Computed values

Calculations on the gas-phase reaction BaCp2 + H2O → BaCp(OH) + CpH with r2SCAN-D4//PBE0-D3(BJ) (remark: not checked against measurements) yield a molar enthalpy of reaction, Δ_rH_m, at 298 K of 63.7 kJ mol⁻¹.